DFT results

Rb2Li2ThO4 (space group C2/m), +2.25% biaxial strain in the (010) plane by PBEsol (remark: without LO-TO splitting) -> top zone-centre optical mode 548 1/cm
GaTlS<sub>2</sub> (space group #140) by PBEsol -> density of electronic states g(E) within roughly 0.2 eV on either side of the Fermi level 0.128 states/eV per atom, G<sub>H</sub> 14.06 GPa, polycrystalline Young's modulus (Hill) 36.61 GPa, elastic stiffness c11 62.02 GPa, elastic stiffness c12 23.56 GPa, elastic stiffness c13 3.41 GPa
hcp Ti, uniaxially strained by -0.5% along [11-20] by LDA (remark: without LO-TO splitting) -> top zone-centre optical mode 209 1/cm
Cu4AlGaS6 (space group Cm), -1.2% biaxial strain in the (001) plane by HISS -> density of electronic states g(E) within roughly 0.4 eV on either side of the Fermi level 0.360 states/eV per atom, energy difference ΔE with respect to the unstrained lattice 2.189 meV per atom, average in-plane stress (tensile positive) -1.686 GPa
AgPtZn<sub>2</sub> (space group #123) by WC -> softest optical mode frequency at q = 0 (negative if unstable) 86.77 1/cm
PtSi<sub>2</sub> (space group #225) by LDA -> E<sub>form</sub> -0.51 eV atom⁻¹
ZnMg<sub>3</sub>O<sub>4</sub> (space group #123) by HSE06 -> calculated band gap 4.50 eV
SnZnPAs (space group #24) by HSE06 -> mass density 4.994 g/cm3, mean distance to the closest neighbouring atom 2.456 angstrom, lattice parameter a 5.759 angstrom, lattice constant b 5.786 angstrom, lattice constant c 11.58 angstrom, average distance from Zn to its 4 nearest neighbors 2.442 angstrom
NiCo<sub>3</sub>Mo<sub>2</sub> (space group #187) by HSE12 -> net spin moment 1.33 μB/atom
SnGeSTe (space group #8) by HSE06 -> electron band mass 0.17 m_0
MnCoNi3 (space group Cm) by r²SCAN+rVV10 -> density of electronic states g(E) within roughly 0.4 eV on either side of the Fermi level 0.934 states/eV per atom, electron spin polarization in an energy window around E<sub>F</sub> -64.36 %, largest atomic spin magnetic moment 3.498 Bohr magnetons
TaScMg (space group #107), lattice parameters set to MgScZr values by r2SCAN -> mean distance to the closest neighbouring atom 3.066 angstrom, mean bond length between the Ta site and its 12 nearest neighbours 3.137 angstrom
LuBaTe<sub>2</sub> (space group #166), lattice parameters set to BaLaTe<sub>2</sub> values by PBEsol -> density of electronic states g(E) within roughly 0.2 eV on either side of the Fermi level 0.500 states/eV per atom, mean Fermi velocity ⟨v<sub>F</sub>⟩ 5.250 10⁵ m/s, polarization-averaged intraband plasma energy 3.582 eV, bare in-plane plasma frequency ω<sub>p</sub>,ab 3.719 eV, free-carrier plasma energy in the c direction 3.289 eV, ρ<sub>0λ</sub> averaged over transport directions 23.53 10⁻¹⁶ Ω m²
Sr2Ni3 (space group P-3m1) by HSE06 -> bulk elastic modulus 38 GPa
Na<sub>3</sub>PO<sub>4</sub> (space group #121) by HSE06 -> calculated lowest direct band-gap energy E<sub>dir</sub> 5.825 eV
In<sub>6</sub>Sr<sub>4</sub>O<sub>12</sub>Te (space group #217) by MACE-MPA-0 (machine-learned potential) -> volume 24.1 Å³ per atom